[DFT (r2SCAN)] B2 NdHg (remark: 4f moments left out): net magnetization = 0.2 Bohr magnetons per atom
[DFT (r2SCAN)] BaFeO4 (Pnma): net magnetization = 0.0 Bohr magnetons per atom
[r2SCAN+U] Li2Co3I8 (R-3m): net magnetization = 0.0 Bohr magnetons per atom
[DFT (r2SCAN)] Cs2KAlF6 (P1): net magnetization = 0.0 Bohr magnetons per atom
[DFT (r2SCAN)] V2Mo3SiB2 (C2): net magnetization = 0.0 Bohr magnetons per atom
[DFT (PBEsol)] TiVRu2 (Fm-3m): net magnetization = 0.0 Bohr magnetons per atom
[DFT (r2SCAN)] CsFeTiO4 (F-43m): net magnetization = 0.0 Bohr magnetons per atom
[optB86b-vdW] Ca3PdBr4 (P-3m1): net magnetization = 0.0 Bohr magnetons per atom
[DFT (PBE)] Eu2(BO3)Cl (P-3m1): net magnetization = 2.0 Bohr magnetons per atom
[r2SCAN+U] Ba8Mn13Pd3O40 (P2/m) (remark: the magnetic order is undecided): net magnetization = 0.3 Bohr magnetons per atom
[DFT (r2SCAN)] AlRuO4 (Pnc2): net magnetization = 0.0 Bohr magnetons per atom
[r2SCAN+U+rVV10] AgFe2Cl7 (C2/c): net magnetization = 0.0 Bohr magnetons per atom
[DFT (r2SCAN)] GdRh3Pb2 (P-3m1): net magnetization = 0.0 Bohr magnetons per atom
[r2SCAN+rVV10] lead nickelate (Pnma): net magnetization = 0.0 Bohr magnetons per atom
[r2SCAN+D4] (SF2)(SO2F2) (Cmm2): net magnetization = 0.0 Bohr magnetons per atom
[DFT (PBE)] La3Al2Si2O5 (Cmmm): net magnetization = 0.0 Bohr magnetons per atom
[DFT (r2SCAN)] Ba3Al2O5Cl2 (I4/mmm): net magnetization = 0.0 Bohr magnetons per atom
[DFT (r2SCAN)] LiV2S4 (Pnnm): net magnetization = 0.0 Bohr magnetons per atom
[r2SCAN+rVV10] AgMnSe2 (I-42d): net magnetization = 1.0 Bohr magnetons per atom
[r2SCAN+U] Mg2MnO3 (P2/c): net magnetization = 0.0 Bohr magnetons per atom
[r2SCAN+rVV10] NaCuSnTe2 (P4/nmm): net magnetization = 0.0 Bohr magnetons per atom
[DFT (PBE)] B2 nitinol (Pm-3m): net magnetization = 0.0 Bohr magnetons per atom
[DFT (r2SCAN)] CoP2 (P21/c): net magnetization = 0.0 Bohr magnetons per atom
[r2SCAN+U+rVV10] nickel(II) hydroxide (Cm): net magnetization = 0.0 Bohr magnetons per atom
[DFT (r2SCAN)] Mo2H (P-3m1): net magnetization = 0.0 Bohr magnetons per atom
[DFT (PBE)] Sn2Sb4Te2Se3 (R-3m): net magnetization = 0.0 Bohr magnetons per atom
[DFT (r2SCAN)] CePt2B2 (Fddd) (remark: the magnetic order is undecided): net magnetization = 0.0 Bohr magnetons per atom
[hybrid DFT (HSE06)] NiMo2O6 (P2_12_12): net magnetization = 0.0 Bohr magnetons per atom
[DFT (r2SCAN)] LaAuSn (P-62m): net magnetization = 0.0 Bohr magnetons per atom
[DFT (r2SCAN)] SrPdSb (Pnma): net magnetization = 0.0 Bohr magnetons per atom
[DFT (PBE)] La3Pu2Sb3 (P6_3/mcm): net magnetization = 1.8 Bohr magnetons per atom
[DFT (r2SCAN)] LaAu2ZnGe (I4mm): net magnetization = 0.0 Bohr magnetons per atom